Calculated properties

Within HSE06 (relaxed in HSE06) + transition-state theory with r2SCAN prefactors, interstitial H in amorphous InGaZnO4 of low density (5.53 g/cm³) (168-atom sample no. 5) (remark: a learned potential made the glass; the activation energy is too high, to judge by measurements) is found to have an E$_a$(D) of the defect (q = +1, 100–400 °C) of 1.46 eV and a log D$_0$ (base 10, D$_0$ in cm²/s) from the Arrhenius relation D = D$_0$ exp(-E$_a$/kT), q = +1, 100 to 400 °C of -1.7.